Task: estimate the DD-PBE0 on HSE06 geometries result for interstitial Rh in monoclinic HfO2 (P21/c) (charge +2, spin 1/2, about Ci symmetry, nucleus: Hf with 7 O at 2.04 to 2.24 Å, 7.03 Å from the atom with the most spin, mean of 2 alike).
Answer: atomic spin population (Voronoi partitioning) 0.000 electrons